Computed values

Calculations on 2H-MoS2 (space group P63/mmc) with derived from HSE06, and from the study of doping limits (r2SCAN+rVV10, against HSE06's band edges) yield a width of the Fermi-level window between the doping limits of 4.21 eV.
Calculations on trigonal Sn2Sb2Te5 (space group P-3m1, #164) with derived from HSE06, and from the study of doping limits (r2SCAN+rVV10, against HSE06's band edges) yield a width of the Fermi-level window between the doping limits of 0.22 eV.